First-principles data

## wurtzite AlN with Zn on 16.7% of the cation sites and Si on 16.7% of the cation sites, (0001) film at -1% biaxial strain, one quasi-random Al32Zn8Si8N48 cell, single domain
DFT-LDA results
remark: the same calculation in r2SCAN+rVV10 missed its lab check
d33,eff of a clamped film along the film normal: 2.83 pm/V

## wurtzite GaN with Y on 33.3% of the cation sites, (0001) film at 0% biaxial strain, one quasi-random Ga32Y16N48 cell, single domain
DFT-LDA results
remark: the same calculation in r2SCAN+rVV10 missed its lab check
d33,eff of a clamped film along the film normal: 9.28 pm/V

## ZrO2:(Al,Nb) in the polar Pca2₁ phase, on 12.5% and 12.5% of cation sites respectively, at zero stress, single quasirandom Zr24Al4Nb4O64 supercell without domain walls, tensor axes: 1 long axis, 3 along P (P = 0 in fluorite)
r2SCAN meta-GGA results
remark: not checked against measurements
effective thin-film piezoelectric constant d33,f, clamped in plane, along c: -6.18 pm/V

## Pca2₁ ZrO2 with 6.25% Ti on the cation sites, single-domain (111) epitaxial film at 0% in-plane biaxial strain, single Zr30Ti2O64 SQS, 1 ∥ long axis, 3 ∥ polarization defined relative to the fluorite phase
r2SCAN meta-GGA results
remark: not checked against measurements
d33,eff of a clamped film along the film normal: -2.96 pm/V

## Pca2₁ ZrO2 with 12.5% Ce on the cation sites, single-domain (111) epitaxial film at +2% in-plane biaxial strain, single Zr28Ce4O64 SQS, 1 ∥ long axis, 3 ∥ polarization defined relative to the fluorite phase
r²SCAN+rVV10 results
remark: not checked against measurements
d33,eff of a clamped film along the film normal: -0.86 pm/V

## wurtzite AlN alloyed with Mg and Ti at 16.7% and 16.7% of the cation sites, respectively, (0001) film, +2% epitaxial strain, one Al32Mg8Ti8N48 SQS supercell, single-domain state
r²SCAN+rVV10 results
remark: this method missed its lab check
d33,eff of a clamped film along the film normal: 13.65 pm/V

## Pca2₁ Hf0.5Zr0.5O2 with 6.25% Ti on the cation sites, single-domain (111) epitaxial film at +2% in-plane biaxial strain, single Hf15Zr15Ti2O64 SQS, 1 ∥ long axis, 3 ∥ polarization defined relative to the fluorite phase
DFT-LDA results
remark: not checked against measurements
d33,eff of a clamped film along the film normal: -0.43 pm/V

## polar o-ZrO2 with 3.12% of the cations replaced by Sr and 1.56% of the O sites left vacant as compensation, single-domain (001) epitaxial film at -2% in-plane biaxial strain, single Zr31SrO63 SQS, 1 ∥ long axis, 3 ∥ polarization defined relative to the fluorite phase
r2SCAN meta-GGA results
remark: not checked against measurements; functionals disagree widely
d33,eff of a clamped film along the film normal: -2.02 pm/V